DFT results

Q: What does DFT-r2SCAN give for Ti3C2 MXene [P63/mmc]?
A: The lattice parameter a is 3.067 Å, the c-axis length is 15.13 Å, the ρ_calc is 4.516 g/cm3 and the mean nearest-neighbour (NN) spacing is 2.091 Å.